First-principles data

With DFT-HSE06, we obtain for the Li_Al-Ca_Al complex in AlN (charge 0, spin 1/2, about C1 symmetry, nucleus: Li with 4 N at 1.87 to 2.04 Å, part of the defect, 2.04 Å from the atom with the most spin) an isotropic hyperfine constant a(⁷Li) of -4.91 MHz, an anisotropic ⁷Li hyperfine constant b (A∥ = a + 2b) of -2.40 MHz, a Voronoi spin population of the atom of 0.046 electrons and a p-projected spin magnetization within the atom's PAW sphere of 0.004 electrons.
With r²SCAN+rVV10, we obtain for strontium- and tin-codoped wurtzite GaN, with 16.7% and 16.7% of cation sites occupied, respectively (zero stress, one Ga₃₂Sr₈Sn₈N₄₈ SQS supercell, coherent switching path through the planar layered-hexagonal structure) (remark: not checked against measurements) a ferroelectric switching barrier of 362.9 meV per formula unit, a total energy change on polarization reversal with the dopant configuration frozen of -9.5 meV per formula unit and a Ps = ΔP/2 along the c axis of 117.3 μC/cm².
With RPBE//rev-vdW-DF2, we obtain for the surface reaction AlH(CH₃)₂(ads) → Al(CH₃)₂(ads) + H(ads) on Al/Ni-terminated NiAl(110) with 22.4 Ni adatoms per nm² (surface cell area 0.94 nm²) (remark: this method puts whole depositions too far uphill; the surface itself rearranges; the program warned about an electronic state; the layer rearranges into a higher form than its reference, and a lower one may exist; an adsorbed state may be short-lived; it may split as it lands) a ΔrE for separately adsorbed species of 0.44 eV.
With r²SCAN+rVV10, we obtain for the reaction AlMe2Cl → AlMeCl* + Me* (dissociative adsorption) on clean monoclinic HfO₂(-111) (1.31 nm² supercell) (remark: other bonds change too) a saddle-point distance R(Al···O) of the bond formed in the reaction of 1.85 Å, a saddle-point distance R(C···Hf) of the bond formed in the reaction of 2.31 Å and a TS bond length of the scissile Al-C bond of 2.65 Å.
With rev-vdW-DF2, we obtain for the band of the antisymmetric deformation of CH3 bonded to Mo (2 modes per cell) at the reacting site after the step O-MoCl4* + AlMe3 → O-MoMeCl3* + AlMe2Cl (earlier: MoCl5 binds at O-H and loses Cl as HCl) on Q³ α-cristobalite SiO₂(101) surface (4.9 SiOH nm⁻²) (cell area 1.6 nm²) (remark: not checked against measurements; the product may have lower forms) an infrared intensity I⊥ (per cell, field perpendicular to the surface plane) of 3.8 km/mol.
Calculations on tetragonal (P42/nmc) ZrO2 with Ba on 6.25% of the cation sites and Ta on 12.5% of the cation sites (stress-free, one quasi-random Zr26Ta4Ba2O64 cell) with DFT-HSE06 (remark: not checked against measurements; the tetragonal cell is distorted, and is tetragonal only on average) yield a calculated band-gap energy (counting any defect levels) of 5.1 eV.
With rev-vdW-DF2, we obtain for the reaction Co(CO)₃(NO)* → Co(CO)₂(NO)* + CO* on Co/Si-terminated CoSi(100) precovered with 5.1 CH₃ per nm² (surface cell area 1.17 nm²) (remark: this method missed its lab check on clean surfaces' barriers; the barrier may be too high, as the path starts above the reactants' lowest state; the layer rearranges into a higher form than its reference, and a lower one may exist; any barrier to entering the layer is left out) an ETS relative to the gas-phase reactant of -1.23 eV.
With TASK, we obtain for an N vacancy near the interface of pseudomorphic Al₀.₂₅Ga₀.₇₅N on GaN(0001) (1.6 Å into the Al0.25Ga0.75N from interface 2, the N face, (000-1), of GaN against Al0.25Ga0.75N) (remark: one site in one model; shallow levels aren't counted) a thermodynamically stable charge state for EF at the GaN valence band maximum of 1 e and a lowest-energy charge state with the Fermi level at the GaN CBM of -1 e.
Calculations on the N_O-Cl_O complex in beta-Ga₂O₃ in C2/m, No. 12 (charge state +1, total spin 1/2, O sites with CN = 3 (avg. O–Ga 1.91 Å) and CN = 3 (avg. 1.87 Å), point group ≈ C1) with DD-PBE0 on HSE06 geometries yield a total net spin on chlorine atoms of 0.01 electrons, a total net spin on gallium atoms of -0.01 electrons, a total net spin on nitrogen atoms of 0.89 electrons and a total net spin on oxygen atoms of 0.12 electrons.
With RPBE//rev-vdW-DF2, we obtain for the reaction HCOOH* → COOH* + H* on Ir(211) precovered with 1.6 acac per nm² (1.82 nm² cell, acac: acetylacetonate) (remark: the layer has a lower arrangement that the search missed; counts from the reactant's rearranged layer; the top may be too high, as its layer is in a higher form than the reactant's; the search may have missed a lower arrangement of the layer; the clean surface's cell may differ in width; the clean surface's value is doubtful) a TS energy shift, covered minus clean surface, gas-referenced of 0.28 eV.
With r²SCAN+rVV10, we obtain for the etch step (*Ge)GeF3 + HF(g) → *GeH + GeF4(g) (HF breaking the last Ge-Ge back bond) on hydrogen-terminated germanium (111) with one Ge-H bond per top-layer atom (1.25 nm² surface cell) a ZPE correction to the activation energy from the adsorbed state of -0.14 eV, a ZPE(TS) − ZPE(separated reactants) of -0.08 eV, a ΔZPE_ads (before reaction) of 0.06 eV and a zero-point contribution to ΔE_rxn from separated reactants to separated products of 0.00 eV.
With r²SCAN with half a core hole, we obtain for the O atom (of those within 4 Å) whose 1s level changes most at an O vacancy (charge +2) in In-Ga-Zn oxide (amorphous, 2:3:1 metal atomic ratio) (remark: such values missed their lab check; a learned potential made the glass; some sites include a lasting rearrangement of the glass) a ⟨ΔE_centroid⟩ (O K-edge XAS, same atom with defect minus without, mean over the 7 sites bonded to 1 In and 2 Ga) of -0.05 eV and a per-atom defect-induced shift of the O K-edge centroid, averaged over the 4 O sites coordinated by 1 In, 2 Ga and 1 Zn of -0.28 eV.